{"formula": "NiS6F2", "sg": "C2/m", "case": "Co incorporated on the Ni sublattice (CoNi), 1 out of 4", "xc": "HISS", "remark": "not the ground state", "computed widest gap near the Fermi level [eV]": 2.797, "computed gap between filled and empty levels [eV]": 2.797, "net spin moment of the cell [μB]": 9, "largest spin moment on one atom [μB]": 2.754}
{"formula": "cubic NaO3Cl", "case": "Sr incorporated on the Na sublattice (SrNa), 1 out of 8", "xc": "r²SCAN", "computed widest gap near the Fermi level [eV]": 4.875, "computed gap between filled and empty levels [eV]": 0.000}
{"formula": "GeSi13", "sg": "Cm", "case": "P incorporated on the Si sublattice (PSi) (site 7 of 7), 1 out of 65", "xc": "HSE", "computed widest gap near the Fermi level [eV]": 1.026, "computed gap between filled and empty levels [eV]": 0.000}
{"formula": "K2Cd2STe2", "sg": "C2/m", "case": "Se incorporated on the S sublattice (SeS), 1 out of 4", "xc": "GGA-PBEsol", "computed widest gap near the Fermi level [eV]": 1.465, "computed gap between filled and empty levels [eV]": 1.465}
{"formula": "Al4P2AsSb", "sg": "Amm2", "case": "neutral Al-on-Sb antisite, 32-atom cell", "xc": "HSE", "computed widest gap near the Fermi level [eV]": 0.324, "computed gap between filled and empty levels [eV]": 0.324, "net spin moment of the cell [μB]": 0.000, "largest spin moment on one atom [μB]": 0.000}
{"formula": "MgPbSSe", "sg": "P-6m2", "case": "neutral S-on-Se antisite (SSe), 32-atom host supercell", "xc": "GW (G0W0@PBE)", "computed widest gap near the Fermi level [eV]": 1.121, "computed gap between filled and empty levels [eV]": 1.121}
{"formula": "Sc2Ga2GeO8", "sg": "C2/m", "case": "neutral Sc-on-Ga antisite (ScGa), 26-atom host supercell", "xc": "r²SCAN", "computed widest gap near the Fermi level [eV]": 3.890, "computed gap between filled and empty levels [eV]": 3.890}
{"formula": "NbBr2I2", "sg": "Immm", "case": "Se incorporated on the Br sublattice (SeBr), 1 out of 12", "xc": "r2SCAN+D3(BJ)", "computed widest gap near the Fermi level [eV]": 0.884, "computed gap between filled and empty levels [eV]": 0.884}